With DFT (r2SCAN), we obtain for tetragonal CaAu2Ga2 in P4/nmm a width of the photon-energy range with hyperbolic dispersion of 0.00 eV and a mean interband ε″ (800–2500 nm) of 45.

With DFT (r2SCAN), we obtain for tetragonal Zr4Rh in I4/m a width of the photon-energy range with hyperbolic dispersion of 0.00 eV and a mean interband ε″ (800–2500 nm) of 48.

Calculations on rhombohedral Ba4Au3 in R-3m with DFT (r2SCAN) yield a width of the photon-energy range with hyperbolic dispersion of 0.00 eV and a mean interband ε″ (800–2500 nm) of 29.

Calculations on rhombohedral La4Pt3 in R-3c with DFT (r2SCAN) yield a width of the photon-energy range with hyperbolic dispersion of 0.00 eV and a mean interband ε″ (800–2500 nm) of 41.

With r2SCAN+rVV10, we obtain for tetragonal Ba2Sb in I4/mmm a width of the photon-energy range with hyperbolic dispersion of 0.27 eV and a mean interband ε″ (800–2500 nm) of 4.4.

Calculations on BaAg3 in Pnma with DFT (r2SCAN) yield a width of the photon-energy range with hyperbolic dispersion of 0.00 eV and a mean interband ε″ (800–2500 nm) of 31.

Calculations on rhombohedral Ba2In15Bi2 in R-3m with DFT (r2SCAN) yield a width of the photon-energy range with hyperbolic dispersion of 0.00 eV and a mean interband ε″ (800–2500 nm) of 79.

With DFT (r2SCAN), we obtain for tetragonal Mg4PdCu3 in P4/mmm a width of the photon-energy range with hyperbolic dispersion of 0.00 eV and a mean interband ε″ (800–2500 nm) of 21.

With DFT (r2SCAN), we obtain for orthorhombic SrCu5Si2 in Immm a width of the photon-energy range with hyperbolic dispersion of 0.00 eV and a mean interband ε″ (800–2500 nm) of 23.

With DFT (r2SCAN), we obtain for orthorhombic NiIrCuGa in Pmmm a width of the photon-energy range with hyperbolic dispersion of 0.00 eV and a mean interband ε″ (800–2500 nm) of 39.

Calculations on orthorhombic Mg8Pt2Cu in Immm with DFT (r2SCAN) yield a width of the photon-energy range with hyperbolic dispersion of 0.00 eV and a mean interband ε″ (800–2500 nm) of 48.

With DFT (r2SCAN), we obtain for orthorhombic Y3Rh4Sn4 in Immm a width of the photon-energy range with hyperbolic dispersion of 0.00 eV and a mean interband ε″ (800–2500 nm) of 36.